Calculated properties

## Ba2Zn3In5 in Ibam
r2SCAN results
PDOS(E_F) of barium 5d orbitals per eV per atom of Ba: 0.50
PDOS(E_F) of zinc 3d orbitals per eV per atom of Zn: 0.010
PDOS(E_F) of indium 5s orbitals per eV per atom of In: 0.046
PDOS(E_F) of indium 5p orbitals per eV per atom of In: 0.42